* H-free a-SiO_xC_y with 9 at.% C (cell composition Si₄₂C₁₀O₆₄), reaction Si-C + HBr → Si-Br + H-C of one molecule with one Si-C bond, scissile bond 1.88 Å, one site picked for a low-lying TS, Si reaction center bound to 2 O and 2 C, departing C bound to 4 Si at 87°, 109° and 139° from the scissile bond: r2SCAN on r2SCAN+rVV10 geometries (remark: barely checked against measurements; the glass is a bond-switching model; probably about 0.2 eV too low, to judge by coupled cluster on molecules) transition state energy E_TS (referenced to the free gas and pristine glass) 1.64 eV, activation energy relative to the molecule's lowest-energy state next to the bond 1.81 eV